Calculated properties

When BiAgBaS3 (P21/m, monoclinic) is calculated with r²SCAN (remark: doubtful), the hole conductivity effective mass (directional harmonic mean) is 1.535 m₀.
We ran r²SCAN on Sn2ZnO5 (C2/c, monoclinic) (on the lattice of ZnGe2O5) and found that its hole conductivity effective mass (directional harmonic mean) is 1.273 m₀.
We ran r²SCAN on Be2Ge2P3As (C2, monoclinic) and found that its hole conductivity effective mass (directional harmonic mean) is 0.259 m₀, its GH is 67.51 GPa, its modulus of elasticity (Hill average) is 161.2 GPa, its ν (Hill average) is 0.194 and its polycrystalline P-wave velocity is 6.825 km/s.
When SnCdNaKS4 (I-4, tetragonal) is calculated with GGA-PBEsol, the hole conductivity effective mass (directional harmonic mean) is 0.839 m₀.
When C8H4Cr2O8P2 (Cmce, orthorhombic) is calculated with LDA+U (remark: doubtful), the hole conductivity effective mass (directional harmonic mean) is 4.787 m₀.
When Cd5Mg2Se7 (R3m, rhombohedral) is calculated with GGA-PBEsol, the hole conductivity effective mass (directional harmonic mean) is 0.265 m₀.
We ran GGA-PBEsol on TlBiF6 (Fm-3m, cubic) (+2.4% uniaxial strain along [001], other dimensions held) and found that its hole conductivity effective mass (directional harmonic mean) is 0.731 m₀, its energy relative to the unstrained structure is 6.023 meV/atom and its applied uniaxial stress (σ > 0 for tension) is 3.865 GPa.
When W2AlLiO8 (P-3m1, trigonal) is calculated with r²SCAN (remark: doubtful), the hole conductivity effective mass (directional harmonic mean) is 2.163 m₀.
We ran AM05 on AgCaTeF (P4/nmm, tetragonal) (-1% uniaxial strain along [001]) (remark: doubtful) and found that its hole conductivity effective mass (directional harmonic mean) is 0.426 m₀.
When Al5InP2Sb4 (Cm, monoclinic) is calculated with PBEsol+D3, the hole conductivity effective mass (directional harmonic mean) is 0.169 m₀.
When PdS6Br2 (P-1) is calculated with r²SCAN+rVV10, the hole conductivity effective mass (directional harmonic mean) is 1.285 m₀.
When CrRbTeO6 (P312, trigonal) (at 5 GPa) is calculated with HSE06, the hole conductivity effective mass (directional harmonic mean) is 2.148 m₀ and the largest atomic spin magnetic moment is 1.171 μ_B.
When Rb2InBiI6 (R3) is calculated with GGA-PBEsol, the hole conductivity effective mass (directional harmonic mean) is 0.113 m₀, the GH is 4.14 GPa, the modulus of elasticity (Hill average) is 11.25 GPa, the C11 is 20.99 GPa and the C12 is 12.75 GPa.
When ScGa3Al3N7 (Cm) is calculated with r²SCAN, the hole conductivity effective mass (directional harmonic mean) is 1.070 m₀.
When TeO2 (C2/c, monoclinic) (+1.5% shear strain between [100] and [010]) is calculated with r²SCAN+D3(BJ), the hole conductivity effective mass (directional harmonic mean) is 0.986 m₀, the energy relative to the unstrained structure is 0.215 meV/atom and the shearing stress is 0.271 GPa.
When Hg2Sn4S3Te3 (Pm, monoclinic) (at 4 GPa) is calculated with r²SCAN, the hole conductivity effective mass (directional harmonic mean) is 1.253 m₀.